We ran DFT (r2SCAN) on TiTa4VW4 in R-3m and found that its formation energy is -0.04 eV per atom.
We ran DD-RSH-CAM with spin-orbit coupling on TaGaZn₂N₄ in No. 31 and found that its calculated excess of the least direct gap over the band gap by DD-RSH-CAM is 0.14 eV.
When a tetragonal ZrO₂(001)/cubic SrTiO₃(100) stack is calculated with r²SCAN+rVV10 with HSE06 band edges, the valence offset (film less substrate) is -1.06 eV and the conduction offset (film less substrate) is 1.30 eV.
When Im-3m K(110) on Fm-3m Be2C(111) is calculated with r²SCAN+rVV10, the shortest distance across is 3.61 Å and the interface dipole is 0.290 eV.
We ran r²SCAN+rVV10 on Ir(001) on In2O3(110) (bixbyite structure) and found that its spacing is 1.53 Å.
We ran HSE06 + spin-orbit coupling on In0.3125Ga0.6875As0.125Sb0.875/AlAs0.125Sb0.875 on GaSb(001) and found that its electron barrier from the first layer into the second is 0.680 eV, its hole barrier from the first layer into the second is 0.495 eV, its calculated first layer's gap is 0.333 eV and its calculated second layer's gap is 1.51 eV.
We ran a dielectric-dependent hybrid + spin-orbit coupling on the β-Al₀.₂₅In₀.₂₅Ga₁.₅O₃–β-(AlₓIn₁₋ₓ)₂O₃ (x = 0.75) heterointerface, strained to β-Al₀.₅Ga₁.₅O₃ (−201) (remark: this method failed a lab check: barrier for holes) and found that its hole barrier from the first layer into the second is 0.135 eV.
We ran DFT (r2SCAN) on Fe₅Mn₃Ti₄ in No. 187 (partner: Zn(0001), face: (0 0 1)) and found that its work of adhesion to Zn(0001) by r2SCAN is 3.29 J/m².
When a (001)-oriented NiCo surface in No. 51 is calculated with DFT (r2SCAN), the surface energy is 2.43 J/m².
We ran r²SCAN+rVV10 with HSE06 band edges on a hexagonal BN(0001)/cubic FeSi(110) stack and found that its valence offset (film less substrate) is -1.30 eV and its conduction offset (film less substrate) is 2.76 eV.
We ran HSE06 + spin-orbit coupling on the Si₁₋ₓGeₓ (x = 0.15625)–Si₀.₇₁₈₇₅Ge₀.₂₁₈₇₅Sn₀.₀₆₂₅ heterointerface, strained to Si₀.₇₅Ge₀.₂₅ (001) and found that its electron barrier from the first layer into the second is 0.0892 eV, its hole barrier from the first layer into the second is -0.256 eV, its calculated first layer's gap is 1.01 eV and its calculated second layer's gap is 0.842 eV.
When monoclinic Ga₂O₃(100) grown on orthorhombic AlInN₂(010) [wurtzite (10-10)] is calculated with r²SCAN+rVV10, the work of separation is 1.59 J/m², the shortest distance across is 1.96 Å and the interface dipole is 0.310 eV.
We ran r²SCAN+rVV10 on tetragonal Zr₃GeO₈(101) grown on monoclinic Ag₂SiS₃(001) and found that its work of separation is 0.992 J/m², its shortest distance across is 2.19 Å and its interface dipole is -0.978 eV.
We ran r²SCAN+rVV10 with HSE06 band edges on P-6m2 GaSe(0001) on R-3m MgAl2Se4(0001) and found that its valence offset (film less substrate) is -0.0679 eV and its conduction offset (film less substrate) is -0.246 eV.
When Fm-3m NdSb(100) on Fm-3m KCl(100), fit 2 is calculated with r²SCAN+rVV10, the shortest distance across is 3.12 Å and the interface dipole is 1.12 eV.
When a tetragonal ZnCN₂(110)/hexagonal WS₂(0001) stack is calculated with r²SCAN+rVV10 with HSE06 band edges, the valence offset (film less substrate) is -1.81 eV and the conduction offset (film less substrate) is 1.61 eV.
We ran r²SCAN+rVV10 on Fm-3m Al(111) on P42/mnm SnO2(101) (remark: this method failed a lab check: work of separation) and found that its work of separation is 4.18 J/m².
We ran r²SCAN+rVV10 with HSE06 band edges on R-3m RbLuS2(0001) on Pm-3m SrTiO3(100) and found that its valence offset (film less substrate) is 2.85 eV and its conduction offset (film less substrate) is 2.75 eV.
When Y3Ni2RuAl3 in P-62m is calculated with DFT (r2SCAN), the bulk modulus is 101 GPa.
When the InₓGa₁₋ₓAs (x = 0.4375)–AlAs₁₋ₓSbₓ (x = 0.4375) heterointerface, strained to InP (001) is calculated with HSE06 + spin-orbit coupling, the electron barrier from the first layer into the second is 0.804 eV, the hole barrier from the first layer into the second is 0.121 eV, the calculated first layer's gap is 0.627 eV and the calculated second layer's gap is 1.55 eV.
We ran r²SCAN+rVV10 with HSE06 band edges on a cubic Li₂Te(110)/half-Heusler YPtSb(110) stack and found that its valence offset (film less substrate) is -2.12 eV and its conduction offset (film less substrate) is 0.154 eV.
When Zn0.4375Cd0.5625Se/Zn0.1875Mg0.8125Se on InP(001) is calculated with HSE06 + spin-orbit coupling, the electron barrier from the first layer into the second is 0.861 eV, the hole barrier from the first layer into the second is 0.674 eV, the calculated first layer's gap is 1.68 eV and the calculated second layer's gap is 3.22 eV.
We ran r²SCAN+rVV10 on tetragonal ZrO₂(001) grown on orthorhombic K₂PtS₂(001) and found that its work of separation is 0.402 J/m², its shortest distance across is 2.81 Å and its interface dipole is 1.27 eV.
When a fcc Cu(111)/cubic ZnS(111)B Schottky contact, fit 4 is calculated with r²SCAN+rVV10 with HSE06 band edges (remark: this method failed a lab check: a barrier's change between two metals on one substrate), the electron barrier is 1.63 eV and the hole barrier is 1.78 eV. In experiments on Cu on ZnS, the Schottky barrier for electrons is 1.75 eV (300 K, n-type; average where reported values spread).